{"compound": "Sr6AgAl intermetallic", "space_group": "I4/mmm, No. 139", "method": "r²SCAN", "d_NN(Sr–Ag) [angstrom]": 3.42, "d_NN(Sr–Al) [angstrom]": 3.42, "Sr–Sr nearest-neighbor distance [angstrom]": 3.72}
{"compound": "Li2TaNbRu2Si2", "space_group": "P-4m2, No. 115", "method": "r²SCAN", "d_NN(Li–Nb) [angstrom]": 2.60, "d_NN(Li–Si) [angstrom]": 2.60, "d_NN(Ru–Si) [angstrom]": 2.60, "d_NN(Ta–Ru) [angstrom]": 2.60}